## ScWF6 (Fm-3m)
PBEsol results
Poisson's ratio (Hill average): 0.362